Simulation summary

crystal; symmetry; case; method; remark; result
OH-terminated amorphous Ta2O5 (4.7 OH nm⁻²); -; "C atom (in C2H5Al; bonded to 2 H, C and Al) of the adsorbed product of the step O-H* + O-AlEt2* → (O)2AlEt* + C2H6 (earlier: AlEt3 monomer binds at O-H and loses Et as C2H6), adsorbate coverage of 0.79 per nm²"; r²SCAN ΔSCF on r²SCAN+rVV10 geometries; "its lab check passed, but had no case like this; one small patch, and a learned potential made the glass; the surface is metastable, as it has a lower form; the product may have lower forms"; BE(C 1s) relative to E_vac of the surface prior to adsorption (single-line experimental calibration) 288.17 eV
β-Si3N4(0001) surface terminated with 6.0 NH2 and 6.0 NH per nm²; -; "band of the rock of NH2 bonded to two Si (one mode per cell) at the reacting site after the step N-MoF5* + N2H4 → N-MoF4(NHNH2)* + HF (earlier: MoF6 binds at N-H and loses F as HF; one surface proton had also moved), slab model with a cell area of 1.5 nm²"; rev-vdW-DF2; "not checked against measurements; the product may have lower forms; less sure, as it couples to atoms that were held"; absolute IR intensity A per cell (E-field perpendicular to the surface) 9.0 km/mol
ordered Hf0.5Zr0.5O2; Pc; W_Hf–La_Zr center, polar orthorhombic phase, Hf and Zr in alternate (001) planes, charge -2, spin 3/2, about C1 symmetry, nucleus: O with 1 Hf at 2.05 Å, 1 W at 2.11 Å, 1 Zr at 2.18 Å and 1 La at 2.83 Å, 2.11 Å from the atom with the most spin; DD-PBE0 on HSE06 geometries; the sign means little, as η is near 1; nuclear quadrupole coupling constant of ¹⁷O -1.96 MHz
Al2O3 on In0.5Ga0.5As(001) (cation-term.); -; "O atom (bonded to 1 Al at 1.81 Å, 1 Ga at 1.97 Å and 1 In at 2.15 Å; 5.0 Å from the defect's centre; 0.2 Å into the amorphous Al2O3 from the interface) at an O vacancy (charge +2; at the interface) in a stack"; HSE06 ΔSCF; "atoms' shifts narrowly missed their lab check; one small model of the interface; the alloy is an ordered stand-in; not converged with the cell's size"; O 1s chemical shift from the average binding energy in the bulk-like region of the amorphous Al2O3 in the absence of the defect -0.26 eV
3C-SiC; F-43m; interstitial Si, 3C polytype, charge +3, spin 1/2, about C3v symmetry; HSE06; the cell is far too small for this state; "summed spin population Σρ(C) 0.22 electrons; summed spin population Σρ(Si) 0.78 electrons"
Nb2O5 in non-crystalline form; -; reaction Nb-O + HF → Nb-F + H-O of one molecule with one Nb-O bond, site selected as typical, Nb–O distance 2 Å, first shell of 6 O for the attacked Nb and 2 Nb for the leaving O, Nb–O–Nb = 163°; PBE0-D3(BJ) on r²SCAN+rVV10 geometries; "barely checked against measurements; a learned potential made the glass; other bonds change too; probably about 0.2 eV too low, to judge by coupled cluster on molecules; the search is unsure in glasses with a metal; includes the molecule's move from another atom, where it may react more easily; the attacked bond doesn't fully break"; reaction barrier measured from the molecule's most stable state beside the bond 1.18 eV
wurtzite zinc oxide; P63mc; P_O center, total magnetization (μB): 0 for q = +7, 1 for q = +6; HSE06; "it has rearranged away from the named sites; the same atoms are lower as another defect; an unsure charge correction; such values missed their lab check"; Franck–Condon relaxation energy in charge state +7 after a vertical transition from charge state +6 1.31 eV
(101)-oriented alpha-cristobalite SiO2 with 4.9 Q3 Si-OH surface sites per nm²; -; band of the symmetric C-H stretch of CH3 bonded to Si (3 modes per cell) at the reacting site before the step O-SiMe3* + MgCp2 → O-Mg(C5H5)* + Si(C5H5)Me3 (earlier: SiMe3(NMe2) binds at O-H and loses NMe2 as HNMe2), slab model with a cell area of 1.6 nm²; rev-vdW-DF2; not checked against measurements; absolute IR intensity A per cell (E-field perpendicular to the surface) 2.5 km/mol
As at the coincidence interface of Cu(111) with N-terminated TiN(111); -; one solute atom per 0.66 nm², matched at 4:3 surface cells, rotated by 30°, TiN strained by -2.4% and -2.4%; r²SCAN; "not checked against measurements; an idealized interface, with no sites tried inside the TiN"; E_seg at the most favorable segregation site, relative to a substitutional site in bulk Cu (negative if bound) 0.12 eV
GaSb:Cd (F-43m, N_Cd = 2.7×10²⁰ cm⁻³, 1.56% of Ga sites); -; periodically repeated neutral impurity, at the pure host's r2SCAN+rVV10 lattice constants, SOC not included; LAK on r²SCAN geometries; not checked against measurements; "host-core-aligned shift of the valence band maximum (VBM) with doping 0.063 eV; spectral weight PKm(k) of the valence band edge state 95 %; Cd share of the VB edge 1.4 %; conduction-band shift ΔEc relative to the undoped crystal, aligned at the host cores 0.027 eV; retained spectral weight at the conduction band minimum (CBM) 97 %; proportion of the CBM wavefunction residing on Cd 0.1 %"
gas-phase silylation Co(acac)2 + SiH2Cl2 → Co(SiHCl2)(acac) + Hacac; -; Hacac: acetylacetone (enol), acac: acetylacetonate; PBE0-D3(BJ)//ωB97X-D3(BJ); "not checked against measurements; the saddle lies below the separated products"; transition-state enthalpy relative to the free reactants at 298 K for the quartet pathway 125.5 kJ/mol
monoclinic hafnium oxide; P21/c; Y_Hf–Si_Hf center, charge -1, atom: Y with 7 O at 2.13 to 2.38 Å, part of the defect; HSE06 ΔSCF on r²SCAN geometries; such values missed their lab check, which had only other elements; Y 3d BE shift referenced to the yttrium-on-hafnium defect with charge -1 0.46 eV
amorphous Ga-Zn-O with Ga:Zn = 2:1; -; "O atom (of a hydroxyl; neighbours Ga at 1.87 Å (which has 5 O), Ga at 1.98 Å (5 O); H at 0.980 Å; 0.98 Å from the defect) at interstitial H (charge +1; as a hydroxyl; nearest metals Ga at 2.4 Å, Zn at 2.5 Å, Ga at 2.6 Å, Ga at 3.0 Å and Ga at 3.1 Å)"; HSE06 ΔSCF on r²SCAN geometries; "a learned potential made the glass; without the cell's charged background, about 0.2 eV higher per unit of positive charge"; ΔBE(O 1s) relative to the O mean in the defect-free film 1.40 eV
fluorosilicate glass (SiOF) with 7% F (modelled as Si36F8O68); -; reaction Si-F + H2S → Si-SH + HF of one molecule with one Si-F bond, at one 1.58 Å bond picked as typical, with the attacked Si bonded to F at 1.58, O at 1.60, O at 1.62 and O at 1.62 Å, and the leaving F to 1 Si; PBE0-D3(BJ) on r²SCAN+rVV10 geometries; "barely checked against measurements; the glass is a bond-switching model; probably about 0.2 eV too low, to judge by coupled cluster on molecules"; "saddle-point energy (isolated molecule + pristine glass taken as zero) 1.83 eV; reaction barrier measured from the molecule's most stable state beside the bond 2.28 eV"
wet-etch step in which H3PO4 in water breaks the Si-O bond of the SiO2 cluster model Si(OH)3-OSiH3; -; with 2 extra explicit water molecules and 1 M etchant, via an associative route; ωB97M-V/SMD//B3LYP-D4; this method missed its lab check; "electronic energy of the pre-reaction complex with respect to the separated reactants -42.1 kJ/mol; ΔEel (separated reactants → INT1 adduct) -20.4 kJ/mol; electronic energy of the second saddle point (H transfer) relative to the separated-reactant asymptote -0.2 kJ/mol; TS3 electronic energy (Si-O bond breaks, vs. free reactants) -2.1 kJ/mol; electronic energy change from the isolated reactants to the product complex -40.1 kJ/mol"
reaction Ni(tmeda)Cl2* → NiCl2* + tmeda* on Al/Ni-terminated NiAl(110) precovered with 6.1 Cl per nm²; -; 1.64 nm² cell, tmeda: tetramethylethylenediamine; optB88-vdW//rev-vdW-DF2; "the same calculation in rev-vdW-DF2 missed its lab check on clean surfaces' barriers; the barrier may be too high, as the path starts above the reactants' lowest state; the search may have missed a lower arrangement of the layer; the path may rise further; only an estimate, as no saddle converged"; Ea from the adsorbed reactant 0.77 eV
reaction HCl* → Cl* + H* on Ru/Si-terminated CsCl-type RuSi(110) precovered with 6.2 P per nm²; -; periodic surface cell of 0.97 square nanometres; RPBE//rev-vdW-DF2; the surface itself rearranges; reverse Ea relative to isolated adsorbed products 0.70 eV
Al2Sc; Fd-3m; single additional Sc atom, having replaced one Al by kick-out, that Al pushed off its site; RPBE + defect scattering theory; "not checked against measurements; less reliable, as a host atom has left its site"; Δρ0/c in the dilute limit 47.6 μΩ cm per at.%
hydroxylated monoclinic ZrO2(001), with 7.5 bridging OH per nm²; -; "reaction O-Ta(NMe2)4* + H2O → O-Ta(NMe2)3(OH)* + HNMe2 (co-reactant's ligand exchange; following O-H* + Ta(NMe2)5 → O-Ta(NMe2)4* + HNMe2; the grafted Ta is bonded to two O of the surface), 1.07 nm² cell"; r²SCAN+rVV10; "the saddle covers only a later part of the step; charges from the smooth valence density"; "Bader charge on the reacting Zr atom in the transition state 2.64 e; Bader charge on the reacting Ta atom in the transition state 2.77 e; Bader charge on the reacting N atom in the transition state -1.17 e"
gaseous Ga2(C5H10N)2(Me)4 (C5H10N has SMILES [NH-]C1CCCC1); -; from the crystal with space group P21, hypothetical packing copied from the Al analogue; rev-vdW-DF2; -; "electric dipole moment 0.15 D; lowest harmonic vibrational frequency 23 1/cm; mean r(Ga–C) 1.979 angstrom; mean r(Ga–N) 2.040 angstrom"
adsorbed Re 4-mer on clean rutile-type TiO2(110); -; no reaction with the surface; GGA-PBEsol; "the same calculation in r2SCAN+rVV10 missed its lab check; rests on an intact structure that is metastable against reacting with the surface; depends on the slab's thickness"; energy change on going from the flat-lying to the heaped or upright form -0.18 eV
wurtzite gallium nitride; P63mc; F_i–Fe_Ga center, total magnetization (μB): 4 for q = 0, 5 for q = -1; HSE06; the same atoms are lower as another defect; "(0/−1) charge transition level above the VBM 0.93 eV; (0/−1) charge transition level below the CBM 2.28 eV"
thermal ALD of Ni2Al3 on Al-terminated Ni2Al3(10-11) from Ni(EtCp)2, then AlCl3, then H2; -; doses: 10 Pa for 2 s then 100 Pa for 10 s then 100 Pa for 10 s, with 5 s purges; a mean-field microkinetic model on RPBE//rev-vdW-DF2 (worse than guessing on published processes); "this model missed its lab check; the model has no sink for the precursor's carbon, so any that stays limits growth; no growth of Ni2Al3; that may be false, as this functional puts deposition too far uphill"; "net Al GPC at 100 °C 0.00 atoms/nm²; net Ni GPC at 100 °C 0.00 atoms/nm²; net Al GPC at 200 °C -0.015 atoms/nm²; net Ni GPC at 200 °C 0.00 atoms/nm²; net Al GPC at 400 °C -0.026 atoms/nm²; net Ni GPC at 400 °C 0.00 atoms/nm²"
second transition state in the aqueous oxidation of the Si-H bond of SiH(GeH3)2-H (a cluster model of SiGe) by H2O2 with HF; -; "3 further explicit waters, etchant at 1 mol/L, its parts already together, multistep oxidation; at this point: H-O forms, Si-H breaks and O-O breaks"; B3LYP-D4/C-PCM; -; "length of the Si–H bond to the leaving group 1.543 angstrom; magnitude of the imaginary vibrational frequency 548 1/cm"